DFT results

Task: estimate the r²SCAN-L result for Sc4RuCu (space group P4/mmm).
Answer: DOS within ~0.4 eV of EF 0.969 states/eV per atom

Task: estimate the r²SCAN+SOC result for tetragonal WRu2Ga (space group P4/mmm).
Answer: DOS within ~0.4 eV of EF 0.585 states/eV per atom

Task: estimate the TM result for cubic BaSrNiSbO6 (space group F-43m).
Answer: DOS within ~0.4 eV of EF 0.177 states/eV per atom

Task: estimate the rev-vdW-DF2 result for trigonal CaMgPd2Si2 (space group P-3m1).
Answer: DOS within ~0.4 eV of EF 0.400 states/eV per atom

Q: What does r²SCAN+D3(BJ) give for Ti4GeN2 (space group Cmcm)?
A: The DOS within ~0.4 eV of EF is 0.466 states/eV per atom.

Task: estimate the hybrid DFT (HSE06) result for zirconium incorporated on the scandium sublattice (site 2 of 3) in trigonal Sc3HfC2Sb2 (space group P3m1) (on 1 of 12 sublattice sites).
Answer: DOS within ~0.4 eV of EF 0.385 states/eV per atom

Q: What does optPBE-vdW give for a neutral palladium vacancy (next to 1 Al, 7 Au and 5 Pd) in orthorhombic Pd6Au5Al (space group Immm) (supercell size: 24 atoms)?
A: The DOS within ~0.4 eV of EF is 0.401 states/eV per atom.

Task: estimate the vdW-DF3-opt1 result for tetragonal Ta2Pd9Au (space group P4/mmm).
Answer: DOS within ~0.4 eV of EF 0.308 states/eV per atom

Q: What does hybrid DFT (HSE06) give for tetragonal WFeCo2 (space group P4/mmm)?
A: The DOS within ~0.4 eV of EF is 0.288 states/eV per atom.

Q: What does hybrid DFT (HSE06) give for orthorhombic Pd5Sn2 (space group Ibam)?
A: The DOS within ~0.4 eV of EF is 0.295 states/eV per atom.

Q: What does DFT (r2SCAN) give for Mn substituting for Ta in TaPtZn2 (space group P4mm) (1 in 8)?
A: The DOS within ~0.4 eV of EF is 0.346 states/eV per atom, the spin polarization near the Fermi level is -1.28 %, the net magnetic moment of the simulation cell (spin only) is 2.806 μB and the largest local magnetic moment (spin contribution) is 3.621 μB.

Task: estimate the DFT (r2SCAN) result for a neutral oxygen interstitial in cubic Pd5Cu5B2 (space group F-43m) (supercell size: 24 atoms).
Answer: DOS within ~0.4 eV of EF 0.325 states/eV per atom